Calculated properties

formula  symmetry  case  theory  remark  surface energy [J/m²]
Li3Zn4AsS8  P-4  (001) surface  r²SCAN  -  0.52
cesium orthotitanate  P4_2/nmc, #137  (211) surface  r²SCAN  -  0.24
Zr37N38  R-3  (10-11) surface  r²SCAN  -  2.00
hcp iridium  -  (0001) surface  r²SCAN  -  2.36
dialuminum tritelluride  I-42d, #122  (101) surface  r²SCAN  may be polar  0.19
NiCuSb2  Pmma  (011) surface, no spin  r²SCAN  -  0.65
HfZr2P  P4_2/n, #86  (001) surface  r²SCAN  -  1.90
Hf3GeSi5  Cmcm, #63  (001) surface  r²SCAN  -  1.46
LaDy5Al6O18  Pmc2_1, #26  (011) surface  r²SCAN  may be polar  1.93
Al5GeP4  I-4m2, #119  (100) surface  PBEsol  -  0.93
spinel zinc aluminum sulfide  -  (100) surface, differently terminated  r²SCAN  may be polar  0.87
LiAlNb2Se4Cl3  R3, #146  (0001) surface  r2SCAN+rVV10  -  0.07
RbFe(CO3)(SeO3)  R3, #146  (10-14) surface  r2SCAN+U+rVV10  -  0.46
La2RuN3  Immm, #71  (103) surface  r²SCAN  -  1.38
HfFeAs  Pnma, #62  (101) surface  r²SCAN  -  1.78
IrCu2Zn5  P4/mmm, #123  (110) surface  r²SCAN  -  1.42
LuY9Co8Al6  Pm, #6  (100) surface  r²SCAN  -  1.33
Lu2MgHfN4  I4/mmm, #139  (001) surface  r²SCAN  -  1.37
LiLa2SbO6  P2_1/c, #14  (10-1) surface  r²SCAN  -  1.05
4H-aluminium nitride  -  (21-30) surface  r²SCAN  -  2.63
monoclinic barium carbonate  -  (001) surface  r²SCAN  -  0.30
Pt3Te8  R-3, #148  (10-11) surface  RPBE  -  0.14
Pr3AsO6  Cmc2_1, #36  (221) surface  r²SCAN  -  0.84
ordered Sn0.5Ge0.5N  I-42d, #122  (101) surface  r2SCAN+rVV10  perhaps lowered by a distortion  0.02